Formula & Symmetry & System & Functional & Remark & Result \\
\hline
HfO$_2$($\bar{1}$11) (monoclinic, hydroxylated, 2.3 terminal OH nm⁻² + 2.3 bridging OH nm⁻²) & - & surface O atom (bonded to 3 Hf, and to Hf of the adsorbate; 1.1 Å below the adsorbate-free surface's top heavy atom) beside intact adsorbed Hf(NMe2)4, adsorbed at an areal density of 0.76/nm² & r2SCAN ΔSCF on r2SCAN+rVV10 geometries & its lab check passed, but had no case like this; at best metastable, as a reacted form is lower & O 1s XPS peak position on a binding-energy scale zeroed at the adsorbate-free surface's vacuum level and calibrated with one measured line 535.17 eV; ΔBE(O 1s) vs. the substrate peak -0.03 eV; O 1s XPS shift due to initial-state effects, measured from the substrate's own peak 0.01 eV; final-state contribution to the O 1s core-level shift relative to the substrate peak -0.04 eV \\
single C adatom on the Mo(110) surface & - & - & r2SCAN+rVV10 & - & minimum adatom–Mo distance in the ground-state adsorption geometry 1.99 Å; height above the topmost atom of the clean surface at the most stable adsorption site 0.42 Å; atoms-in-molecules (AIM) charge at the lowest-energy site -1.41 e; adatom local spin magnetic moment, magnitude, by Hirshfeld analysis at the energetically most favorable site 0.00 μ_B \\
reaction Ru(EtCp)(dmpd)(g) + 14 (CH3)2NNH2(g) → Ru(s) + 14 CH3NCH2(g) + 14 HCN(g) + 24 H2(g) & - & dmpd: 2,4-dimethylpentadienyl & RPBE//rev-vdW-DF2 & this method missed its lab check, putting depositions too far uphill & reaction energy (electronic) 20.36 eV; Gibbs reaction energy at 200 °C, all gases at 1 bar each -12.31 eV; Gibbs reaction energy at 300 °C, all gases at 1 bar each -17.66 eV; Gibbs reaction energy at 400 °C, all gases at 1 bar each -23.10 eV \\
single-silanol-terminated (101) surface of α-cristobalite SiO$_2$ with a hydroxyl density of 4.9 nm⁻² & - & etch step (*O)3Zr(OH) + HF(g) → (*O)3ZrF + H2O(g) (HF replacing OH; Zr in place of the reacting Si atom), 1.63 nm² surface cell & r2SCAN+rVV10 & the saddle covers only a later part of the step & Zr-F distance at the transition state (a bond that the reaction forms) 1.94 Å; O-H distance at the transition state (a bond that the reaction forms) 0.97 Å; fluorine–hydrogen separation in the transition state for the bond that breaks 1.90 Å; zirconium–oxygen separation in the transition state for the bond that breaks 3.42 Å \\
ZnInGaO4 & R3m & N on O's site, ordered model, (3 Ga + 1 Zn)-coordinated O site, neutral, 1 unpaired electron & PBEsol (partly with r2SCAN force constants) + T-matrix & not checked against measurements; leaves out scattering by the defect's spin or reorientation; the real, disordered material conducts heat much less well & frequency of resonant phonon scattering 2.4 THz \\
polar o-phase (Pca21) Hf$_{0.5}$Zr$_{0.5}$O$_2$ (111) film with 5 layers of metal ions and vacuum on both sides & - & polar axis: c, ordering: alternate Hf and Zr planes, adsorbate loading per face: 6 H$_2$O per 45 Å² & one-shot HSE06 on r2SCAN+rVV10 orbitals and geometries & the same calculation in r2SCAN+rVV10 missed its lab check; includes the effect of the field from its faces' net charge & adsorption energy per H$_2$O relative to the bare film (negative if favorable) -0.816 eV \\
displacement of 2 H$_2$O from aqueous [Ga(H$_2$O)$_6$]³⁺ by one C$_3$H$_{10}$N$_2$ to form [Ga(C$_3$H$_{10}$N$_2$)(H$_2$O)$_4$]³⁺ & - & ligand, in any protonation state: 1,3-diaminopropane & r2SCAN-D4/SMD//B3LYP-D4 with no outer waters & the same calculation in ωB97M-V/SMD missed its lab check; the method's mean absolute error on like measurements is 8.8 log units & log10 K$_{assoc}$ at T = 25 °C 17.6 \\
diamond cubic elemental silicon & - & H–C complex (H$_{\mathrm{i}}$–C$_{\mathrm{Si}}$), most stable geometry for each charge state & r²SCAN & - & relaxation volume in charge state 0 -10.4 Å3; dE_f/dε for biaxial strain in the (001) plane, tension positive, q = 0 79 meV/%; rate of change of the formation energy with uniaxial-stress tensile strain along [110], q = 0, lowest value over orientations -18 meV/%; strain derivative of the defect formation energy for uniaxial stress along [110] (tensile strain positive), charge state 0, maximum over defect orientations 92 meV/% \\